Computed values

Sc₂Hf (P6̄m2, #187); r2SCAN; theoretical energy band gap 0.00 eV
Li₂CaO₂ (P3̄m1, #164); DD-r²SCANH; theoretical energy band gap 8.17 eV
CsNaMg₂H₆ (Fm3̄m, #225); HSE06; theoretical energy band gap 3.34 eV
distorted perovskite CaHfS₃; HSE06; theoretical energy band gap 2.32 eV